Computed values

Task: estimate the HISS result for iridium monoboride in P4/nmm, no. 129.
Answer: theoretical VBM–CBM gap 0.00 eV